Simulation summary

We ran B3LYP-D4/C-PCM with no outer waters on the aqueous [Fe(C5H11NO2S)(OH)(H2O)4]²⁺ ion (octahedral, sextet, ligand bound by 1 carboxyl O, protonated at amine N; ligand, in any protonation state: L-methioninate) and found that its Fe–O(carboxyl) distance is 2.052 angstrom, its Fe–OH bond length is 1.835 angstrom, its d_min(Fe–OH2) is 2.077 angstrom and its longest Fe–OH2 bond length is 2.130 angstrom.